{"formula": "Nb8Mn(100) slab", "sg": "I4/mmm", "case": "slab thickness = 9.7 Å", "xc": "r2SCAN meta-GGA", "surface energy [J/m2]": 2.44}
{"formula": "orthorhombic MgGeN2", "case": "Bi substituting for Ge (Bi_Ge), site fraction 1/8", "xc": "DFT-LDA", "remark": "doubtful: it includes the strain energy of another functional's geometry", "substitution energy [eV]": 4.29}
{"formula": "NiHfAs2", "case": "thin (001)-oriented layer, ca. 13 Å thick, in the ordered crystal's own setting, outermost As sites occupied by P", "xc": "DFT (PBEsol)", "density of states within about 0.2 eV of the Fermi level [states/eV per atom]": 0.519}
{"formula": "Y2RuCo", "case": "(110) film, about 7 Å thick, with Pt for the outermost Co", "xc": "PBEsol+DMFT", "largest lasting moment of a d shell in the paramagnet [μB]": 0.885, "largest instantaneous moment of a d shell [μB]": 1.581, "mass enhancement of the quasiparticles": 1.570}